Simulation summary

compound  system  method  remark  result
hydroxylated (101) face of α-cristobalite (SiO2) bearing 4.9 Q³ silanols per nm²  etch step (*O)3SiBr + HF(g) → (*O)3SiF + HBr(g) (HF replacing Br), lateral cell size: 1.63 nm²  HSE06-D3(BJ)//r²SCAN+rVV10 with a CCSD(T) cluster correction  r2SCAN+rVV10 missed its lab check on barriers  barrier height ΔE‡ above the adsorbed pre-reaction complex 1.87 eV
H-covered Ge(110) with one adatom bound to each topmost Ge  etch step (*Ge)(*GeH)GeF2 + HF(g) + HF(g) → (*Ge)GeF3 + *GeH2 + HF(g) (HF breaking the Ge-Ge chain bond, with a second HF as the proton's relay; once the site has reacted with 1 HF), lateral cell size: 1.36 nm²  RPBE//r²SCAN+rVV10  r2SCAN+rVV10 missed its lab check on barriers  barrier height ΔE‡ above the adsorbed pre-reaction complex 2.07 eV; E_TS (relative to separated reactants) 1.66 eV; backward activation energy E_a,b (adsorbed products as reference) 1.01 eV
NH2/NH-terminated β-Si3N4(0001) (6.0 and 6.0 nm⁻², respectively)  reaction N-Zr(NH2)2(NMe2)* + NH3 → N-Zr(NH2)3* + HNMe2 (co-reactant's ligand exchange; following N-H* + Zr(NMe2)4 → N-Zr(NMe2)3* + HNMe2 and then N-Zr(NMe2)3* + NH3 → N-Zr(NH2)(NMe2)2* + HNMe2 and then N-Zr(NH2)(NMe2)2* + NH3 → N-Zr(NH2)2(NMe2)* + HNMe2; the grafted Zr is bonded to one N, one NH and one NH2 of the surface), computational cell spanning 1.50 nm^2  RPBE//r²SCAN+rVV10  r2SCAN+rVV10 missed its lab check on barriers  intrinsic activation energy (adsorbed state to transition state) 1.15 eV; energy of the transition state with respect to the infinitely separated reactants 0.74 eV; reverse energy barrier from the product state before desorption 0.37 eV; overall barrier height including desorption, max(E_j − E_i) over all states i and later states j 1.15 eV
Si(100)-(2×1), with one NH2 and one H on each dimer, and every NH2 on the same side of the row  reaction N-H* + Ti(NMe2)4 → N-Ti(NMe2)3* + HNMe2 (first ligand exchange), 1.18 nm² cell  r²SCAN+rVV10  this method missed its lab check on barriers  intrinsic activation energy (adsorbed state to transition state) 0.58 eV; energy of the transition state with respect to the infinitely separated reactants -0.14 eV; reverse energy barrier from the product state before desorption 0.52 eV; overall barrier height including desorption, max(E_j − E_i) over all states i and later states j 0.58 eV